First-principles data

TaMoW6 [R-3m], 1 + 1 superlattice | PBE | calculated band gap 0.00 eV
orthorhombic MgZnSe2 [Pca21], (2,2) superlattice | BLYP+D3 | hole mass (harmonic mean over directions) 0.421 m_e
tetragonal GaAlP2 [P-4m2] | revPBE (remark: doubtful) | electron effective mass 0.19 electron masses
hexagonal HCaOCl [P63mc] | r2SCAN+D3(BJ) | hole mass (harmonic mean over directions) 1.474 m_e
orthorhombic Cd2MgZnTe4 [P2221], (2,2) superlattice | PBEsol | mean distance from Mg to its 4 nearest neighbours 2.771 Å
tetragonal V6NiSi [P-4m2], (2,2) superlattice | PBEsol | calculated band gap 0.00 eV
chalcopyrite AgInSe2 [I-42d] | MS2 (remark: doubtful: it includes the strain energy of another functional's geometry) | formation energy -0.37 eV per atom; vs measured: formation enthalpy -241.8 kJ/mol, or -0.6265 eV/atom
orthorhombic Fe4MnPtPd2 [Pmmm], (2,2) superlattice | PBEsol | mean distance from Mn to its 12 nearest neighbours 2.577 Å
tetragonal CaLa [P4/mmm], (1,1) superlattice | RPBE | volume 41.0 Å³ per atom
hexagonal HfTiN2 [P-6m2] | PBE | density of states within about 0.4 eV of the Fermi level 0.268 states/eV per atom
NiPd [P4/nmm], 2 + 2 superlattice | revPBE | density of states within about 0.4 eV of the Fermi level 1.365 states/eV per atom | spin polarisation near the Fermi level -56.31 % | largest spin moment on one atom 0.768 μB
tetragonal FeCoPt [I4mm] | PBEsol | density of states within about 0.4 eV of the Fermi level 1.146 states/eV per atom | spin polarisation near the Fermi level -45.22 % | largest spin moment on one atom 2.723 μB